When tetragonal AgPtCs [P4/mmm] is calculated with DFT (r2SCAN) (remark: the magnetic order is undecided), the maximum local magnetic moment is 0.21 Bohr magnetons, the volume magnetization μ<sub>0M</sub> is 0.03 T, the magnitude of the spin polarisation P at the Fermi energy is 66 % and the energy of the lowest non-ferromagnetic order relative to the ferromagnetic state is 0.6 meV per magnetic atom. We ran DFT (r2SCAN) on rhombohedral K<sub>2</sub>ZrB<sub>2</sub>O<sub>6</sub> [R-3m] and found that its net magnetic moment μ is 0.00 Bohr magnetons per atom.